Computed values

| Crystal | Space group | System | Functional | Remark | Result |
|---|---|---|---|---|---|
| single Ir adatom at an A-type step on Ir(111) with Co in every other edge site | - | - | transition-state theory on r²SCAN+rVV10 with PBEsol's prefactor | this method missed its lab check on barriers; the adatom is metastable, as it's lower once it enters or rearranges the surface; the added element's arrangement is assumed; the prefactor is assumed, and may be tenfold off | rate per path of descending the step by exchange (25 °C) 2.6e+09 s⁻¹; rate per path of descending the step by exchange (100 °C) 1e+10 s⁻¹; rate per path of descending the step by exchange (250 °C) 5.1e+10 s⁻¹; rate per path of descending the step by exchange (400 °C) 1.2e+11 s⁻¹ |
| wurtzite AlN with Mg on 16.7% of the cation sites and Si on 16.7% of the cation sites | - | (0001) film at 0% biaxial strain, one quasi-random Al32Mg8Si8N48 cell | DFT (PBEsol) | the same calculation in r2SCAN+rVV10 missed its lab check | electromechanical coupling kt² 7.4 % |
| gaseous Ni(CO)3(PH3) | - | name: tricarbonyl(phosphine)nickel | binary-encounter-Bethe (BEB) theory on Hartree-Fock orbitals with an ωB97M-V threshold | not checked against measurements; its ionization threshold is unsure; Hartree-Fock's electronic state may differ from DFT's | total electron-impact ionization cross section at 50 eV 12.3 Å²; total electron-impact ionization cross section at 70 eV 14.0 Å²; total electron-impact ionization cross section at 100 eV 14.5 Å²; total electron-impact ionization cross section at 200 eV 12.9 Å²; total electron-impact ionization cross section at 500 eV 8.39 Å²; total electron-impact ionization cross section at 1000 eV 5.33 Å² |
| bare, distorted (100) surface of cubic TaN | - | O atom (in C2H3O; bonded to C, and to Ta of the surface) of reacted acetic acid (split into C2H3O (on Ta) and OH (on Ta)), adsorbed at a surface density of 0.65 × 10¹⁴ per cm² | RPBE ΔSCF on r²SCAN+rVV10 geometries | not checked against measurements; the thin slab distorts; the surface is metastable, as it has a lower form; the slab is probably too thin, so it may be 0.4 eV off; other products may be lower | core-level O 1s binding-energy shift (relative to O bonded to C in gaseous AcOH, after adding the adsorbate-free surface's work function) -3.43 eV |
| reaction Al(dmap)Cl* → Al(dmap)* + Cl* on Al-terminated θ-CuAl2(001) | - | dmap: 1-dimethylamino-2-propoxide | r²SCAN+rVV10//rev-vdW-DF2 | this method puts whole depositions too far uphill | reaction energy (each species adsorbed separately) 0.44 eV |
| Hf substituting for Mo in free-standing monolayer 2H-MoSe₂ | - | - | r²SCAN+rVV10 + SOC | such values missed their lab check | transition level above valence band (-1/-2) 1.33 eV; transition level below conduction band (-1/-2) 0.14 eV; transition level relative to the vacuum level (-1/-2) -4.15 eV |
| α-Al2O3 | R-3c | Co on Al's site, neutral | DFT (r2SCAN) | - | distance from Co to O (the 3 nearest O) 1.92 Å; stretching force constant between Co and O (the 3 nearest O) 8.0 eV/Å²; distance from Co to O (the 4th to 6th nearest O) 1.93 Å; stretching force constant between Co and O (the 4th to 6th nearest O) 6.8 eV/Å² |
| BuSH adsorbed on Mo(110), with half a layer of O in threefold hollows (2×1) | - | coverage 0.89 per nm², reacted: split into C4H9S (on Mo) and H (on Mo), 1 S-H bond opened | rev-vdW-DF2 | not checked against measurements; other products may be lower | reactive adsorption energy from the gas (negative if exothermic) -2.32 eV |
| gaseous Mo(EtCp)2H2⁻ | - | doublet, anion of: bis(ethylcyclopentadienyl)dihydridomolybdenum | ωB97X-D3(BJ) | the ion is at best metastable | Hirshfeld spin population on each lone H on the central Mo 0 |
| orthorhombic GeSe | - | Zn interstitial | r²SCAN+rVV10 with HSE06 band edges | a lower state may be missing | transition level above valence band (+2/0) 0.67 eV; transition level below conduction band (+2/0) 0.69 eV |
| gas-phase dissociation AuMe2(PMe3) → AuMe2 + PMe3 | - | - | ωB97M-V//ωB97X-D3(BJ) | not checked against measurements | bond dissociation energy at 0 K 1.12 eV |
| Rh5B4 | P63/mmc | - | RPBE//rev-vdW-DF2 | not checked against measurements; has imaginary modes | formation energy -0.4 eV/atom |
| gaseous TiO(OH)2 | - | name: dihydroxooxotitanium | r²SCAN-D4//ωB97X-D3(BJ) | not checked against measurements | vertical ionization energy 11.03 eV; adiabatic ionization energy 9.93 eV; vertical electron affinity 0.89 eV; adiabatic electron affinity 1.17 eV; anion vertical detachment energy 1.37 eV |
| tetragonal (P42/nmc) Hf0.5Zr0.5O2 with Si on 18.8% of the cation sites | - | stress-free, one quasi-random Hf13Zr13Si6O64 cell | r²SCAN+rVV10 | not checked against measurements; the tetragonal cell is distorted, and is tetragonal only on average | shortest edge of the pseudocubic cell 4.971 Å; middle edge of the pseudocubic cell 5.015 Å; longest edge of the pseudocubic cell 5.241 Å |
| bare molybdenum(110) versus amorphous SiO₂, OH coverage 4.1 nm⁻² | - | initial uptake of MoCl5 after the inhibitor bis(dimethylamino)dimethylsilane (100 Pa; a full layer wherever it stays), gas-phase precursor at a pressure of 10 Pa | transition-state theory on r²SCAN+rVV10 (no better than guessing on published processes) | this method missed its lab check on sticking probabilities; first steps on ideal surfaces, not a film's selectivity; one patch of a glass that a learned potential made; the slab has a lower form; this approach missed its lab check on selectivity; uptake on Mo(110) is rough | log10 of the uptake rate on Mo(110) over that on SiO2 (250 °C) 6.8 |
| Co(CH₃N(CH₂)CH₂CH₂N(CH₃)CH₃) on the Si-terminated CoSi₂(111) surface | - | - | rev-vdW-DF2 | this method missed its lab check | formation energy (against Co(s), CH4(g), NH3(g) and H2(g)) 4.18 eV |
| CNH₂(ads) → NH₂(ads) + C(ads) on Ru(0001) | - | - | optB88-vdW//rev-vdW-DF2 | not checked against measurements | reaction energy (each species adsorbed separately) -0.12 eV |
| SiO₂ (amorphous, surface OH: 4.1 nm⁻²) | - | band of the O-H stretch of hydrogen-bonded OH bonded to Si (one mode per cell) at the reacting site before the step O-H* + O-Hf(NEtMe)3* → (O)2Hf(NEtMe)2* + HNEtMe (earlier: Hf(NEtMe)4 binds at O-H and loses NEtMe as HNEtMe), 1.5 nm² surface cell | rev-vdW-DF2 | such values missed their lab check in r2SCAN+rVV10; one small patch, and a learned potential made the glass | harmonic wavenumber 2977 cm-1 |
| bare TiN(100) | - | ordered monolayer of the phosphonic acid C8H19O3P (R-PO(OH)2 → RPO3H* + ½ H2, R = octyl), 3.2 molecules per nm², 2 per cell | rev-vdW-DF2 | this kind of calculation missed its lab check | monolayer thickness (from the uncoated surface's top atom to the molecules', not counting H) 9.2 Å |
| initially bare monoclinic HfO2(-111), after replacing 3.1 O per nm² by S | - | 1.31 nm² cell | RPBE//r²SCAN+rVV10 | - | shift of the vacuum level from the unmodified surface (against the potential deep in the slab) 0.91 eV |
| a-In–Ga–Zn–O with cation ratio In:Ga:Zn = 5:1:6 | - | In atom (bonded to 5 O and 1 H; to 6 O without the defect; 1.89 Å from the defect) at an O vacancy holding two H (charge 0; as two H on metals; the missing O was bonded to 2 In and 1 Ga; nearest metals Ga at 1.8 Å, In at 2.1 Å, Zn at 3.0 Å, In at 3.2 Å and Zn at 3.4 Å) | HSE06 on r²SCAN geometries | such values missed their lab check, which had only other elements; a learned potential made the glass; includes a lasting rearrangement of the glass | quadrupole coupling C_Q of ¹¹⁵In 150 MHz |
| h-BN | - | substitutional Ag impurity at the B site | r²SCAN+rVV10 | this charge state isn't settled | Bader charge of the Ag atom (defect charge +1) 0.90 e; Bader charge of the Ag atom (defect charge 0) 0.74 e |
| Pca2_1 ZrO₂:(Al,Ga) with 6.25% Al and 6.25% Ga on the cation sublattice and 3.12% charge-compensating V_O on the O sublattice | - | σ = 0, Zr₂₈Al₂Ga₂O₆₂ SQS (one configuration), monodomain, direction 1 = longest axis, direction 3 = +P defined from the fluorite structure | r²SCAN+rVV10 | not checked against measurements; the polar phase is strongly distorted | piezoelectric constant e33 -1.23 C/m²; piezoelectric constant e31 -0.67 C/m²; piezoelectric constant e32 -1.45 C/m²; piezoelectric constant e15 -0.10 C/m²; piezoelectric constant e24 0.79 C/m² |
| clean (0001) surface of rhenium | - | etch step HCl(g) → Cl (on 3 Re) + H (on 3 Re) (HCl breaking its H-Cl bond), 1.05 nm² supercell | r²SCAN+rVV10 | - | zero-point correction to the adsorption energy before reaction 0.03 eV; zero-point correction to the reaction energy (from the separated reactants to the product) 0.04 eV |